Simulation summary

Crystal  Functional  Remark  Index of refraction at 633 nm
amorphous Si₅₈N₄₂ (2.301 g/cm3)  r2SCAN with HSE06's shift  a learned potential made the glass; this method failed a lab check: refractive index  2.821
amorphous Si67C33 at 2.376 g/cm³  r2SCAN with HSE06's shift  a learned potential made the glass; this method failed a lab check: refractive index  3.475
amorphous 66.7Ga₂O₃·20SnO₂·13.3SiO₂  r2SCAN with HSE06's shift  a learned potential made the glass  1.878
amorphous Si₂₇B₁₈C₃₀N₂₅ (2.286 g/cm3)  r2SCAN with HSE06's shift  a learned potential made the glass; this method failed a lab check: refractive index  2.509